Compound & Case & Method & Remark & O–N bond length [Å] & Shortest O–Hf bond length [Å] & Longest O-Hf bond distance [Å] \\
\hline
aminated m-HfO$_2$(001) with 3.8 bridging NH$_2$/nm² and 3.8 bridging OH/nm² & surface O atom (bonded to N and 2 Hf; 0.2 Å below the adsorbate-free surface's top heavy atom) beside reacted XeF2 (split into Xe (with no bond to the surface) and 2 × F (on Hf)), surface concentration Γ = 0.95 nm⁻² & r2SCAN+rVV10 & the surface is metastable, as it has a lower form; other products may be lower & 1.44 & 2.18 & 2.21 \\